DFT results

Task: estimate the r2SCAN result for C$_{3}$HfTa$_{2}$V$_{3}$ (P3m1).
Answer: near-Fermi-level density of states (DOS, window half-width ≈ 0.2 eV) 0.517 states/eV per atom

Q: What does LDA give for CoFe$_{7}$ (R$\bar{3}$m)?
A: The near-Fermi-level density of states (DOS, window half-width ≈ 0.2 eV) is 0.934 states/eV per atom, the spin polarization P close to the Fermi level is 31.49 % and the largest local spin magnetic moment μ$_{spin}$ is 2.453 μ_B.

Task: estimate the LDA result for Ru$_{3}$V (P6$_{3}$/mmc).
Answer: near-Fermi-level density of states (DOS, window half-width ≈ 0.2 eV) 1.335 states/eV per atom

Task: estimate the r2SCAN result for AuCu$_{2}$Zr (Pmm2) (constrained to the ZrAuAg$_{2}$ lattice).
Answer: near-Fermi-level density of states (DOS, window half-width ≈ 0.2 eV) 0.580 states/eV per atom, ⟨v$_{F}$⟩ 4.787 10⁵ m/s, Drude plasma energy ħω_p averaged over directions 4.805 eV and bulk resistivity × MFP, directional mean 11.79 10⁻¹⁶ Ω m²

Q: What does LDA (VWN) give for GaGeInTe$_{3}$ (I4mm) (+2% (100) biaxial strain) (remark: doubtful: the average over energy may be far from the value at the Fermi level itself, and can even change the other way)?
A: The near-Fermi-level density of states (DOS, window half-width ≈ 0.2 eV) is 0.364 states/eV per atom.

Q: What does LDA give for PtTa (Pmma)?
A: The near-Fermi-level density of states (DOS, window half-width ≈ 0.2 eV) is 0.765 states/eV per atom and the ⟨v$_{F}$⟩ is 4.200 10⁵ m/s.

Task: estimate the HISS result for CaIrN (P4$_{2}$/mmc) (remark: doubtful: it relaxed to a cell whose proportions differ from the given one's by over 8%).
Answer: near-Fermi-level density of states (DOS, window half-width ≈ 0.2 eV) 0.206 states/eV per atom, polycrystalline shear modulus in the Voigt-Reuss-Hill approximation 67.93 GPa, VRH Young's modulus 174.3 GPa, elastic stiffness constant C$_{11}$ 503.4 GPa, elastic stiffness constant C$_{12}$ 53.48 GPa and elastic stiffness constant C$_{13}$ 48.95 GPa

Q: What does r2SCAN give for CaGeIn (C2/m)?
A: The near-Fermi-level density of states (DOS, window half-width ≈ 0.2 eV) is 0.252 states/eV per atom, the Drude plasma energy ħω_p averaged over directions is 3.468 eV and the bulk resistivity × MFP, directional mean is 31.61 10⁻¹⁶ Ω m².

Q: What does WC give for CuAuSn (P4/nmm)?
A: The near-Fermi-level density of states (DOS, window half-width ≈ 0.2 eV) is 0.369 states/eV per atom.

Q: What does PBEsol give for Sn$_{2}$Y$_{3}$Zr (P$\bar{4}$m2) (constrained to the Sc$_{3}$ZrSn$_{2}$ lattice)?
A: The near-Fermi-level density of states (DOS, window half-width ≈ 0.2 eV) is 0.742 states/eV per atom.

Task: estimate the HSE06 result for ReNi2 (Cmcm).
Answer: near-Fermi-level density of states (DOS, window half-width ≈ 0.2 eV) 0.383 states/eV per atom

Task: estimate the LDA+SOC result for Hf$_{2}$MgPd$_{3}$ (P4/mmm).
Answer: near-Fermi-level density of states (DOS, window half-width ≈ 0.2 eV) 0.738 states/eV per atom

Q: What does LDA give for LaYCu2 (P4/mmm)?
A: The near-Fermi-level density of states (DOS, window half-width ≈ 0.2 eV) is 0.874 states/eV per atom.

Task: estimate the PBEsol+SOC result for GaInYZr (F$\bar{4}$3m).
Answer: near-Fermi-level density of states (DOS, window half-width ≈ 0.2 eV) 1.181 states/eV per atom

Task: estimate the BEEF-vdW result for Al$_{5}$Ti$_{3}$ (P4/mmm) (constrained to the Ti$_{3}$Pd$_{5}$ lattice).
Answer: near-Fermi-level density of states (DOS, window half-width ≈ 0.2 eV) 1.316 states/eV per atom

Task: estimate the r2SCAN result for NbVWZr (F$\bar{4}$3m) (constrained to the TiNbVW lattice).
Answer: near-Fermi-level density of states (DOS, window half-width ≈ 0.2 eV) 1.311 states/eV per atom, ⟨v$_{F}$⟩ 4.592 10⁵ m/s, Drude plasma energy ħω_p averaged over directions 7.274 eV and bulk resistivity × MFP, directional mean 4.929 10⁻¹⁶ Ω m²

Q: What does LDA give for Pt$_{5}$TeY (P4/mmm)?
A: The near-Fermi-level density of states (DOS, window half-width ≈ 0.2 eV) is 0.453 states/eV per atom.

Q: What does r2SCAN+rVV10 give for NbIrCo2 (P4/mmm) (+1.6% biaxial strain in the (110) plane)?
A: The near-Fermi-level density of states (DOS, window half-width ≈ 0.2 eV) is 0.670 states/eV per atom, the ⟨v$_{F}$⟩ is 3.464 10⁵ m/s, the strain energy is 11.34 meV/atom and the mean in-plane normal stress in the tension-positive convention is 8.677 GPa.

Q: What does PBEsol give for V$_{3}$W$_{5}$ (Im$\bar{3}$m) (+0.75% (110) biaxial strain)?
A: The near-Fermi-level density of states (DOS, window half-width ≈ 0.2 eV) is 0.548 states/eV per atom, the strain energy is 2.219 meV/atom and the mean in-plane normal stress in the tension-positive convention is 3.162 GPa.

Q: What does r2SCAN give for lutecium (Lu) (P6$_{3}$/mmc)?
A: The near-Fermi-level density of states (DOS, window half-width ≈ 0.2 eV) is 1.646 states/eV per atom, the ⟨v$_{F}$⟩ is 3.036 10⁵ m/s, the Drude plasma energy ħω_p averaged over directions is 4.113 eV, the basal-plane Drude plasma energy ħω_p is 3.420 eV, the Drude plasma energy ħω_p along the c axis is 5.229 eV and the bulk resistivity × MFP, directional mean is 10.06 10⁻¹⁶ Ω m².

Q: What does HSE06 give for CuGa$_{2}$Mg$_{6}$ (P$\bar{6}$2m)?
A: The near-Fermi-level density of states (DOS, window half-width ≈ 0.2 eV) is 0.319 states/eV per atom.

Q: What does r2SCAN give for Cu$_{4}$PtZn$_{2}$ (I4/mmm)?
A: The near-Fermi-level density of states (DOS, window half-width ≈ 0.2 eV) is 0.192 states/eV per atom.

Q: What does HSEsol give for TiZnAl (P-6m2)?
A: The near-Fermi-level density of states (DOS, window half-width ≈ 0.2 eV) is 0.302 states/eV per atom, the ⟨v$_{F}$⟩ is 4.986 10⁵ m/s, the polycrystalline shear modulus in the Voigt-Reuss-Hill approximation is 94.94 GPa, the VRH Young's modulus is 227.3 GPa, the elastic stiffness constant C$_{11}$ is 249.1 GPa and the elastic stiffness constant C$_{12}$ is 75.78 GPa.

Q: What does r2SCAN give for GaMn$_{2}$Si (P4/mmm)?
A: The near-Fermi-level density of states (DOS, window half-width ≈ 0.2 eV) is 0.379 states/eV per atom, the ⟨v$_{F}$⟩ is 4.653 10⁵ m/s, the spin polarization P close to the Fermi level is -18.06 % and the largest local spin magnetic moment μ$_{spin}$ is 2.602 μ_B.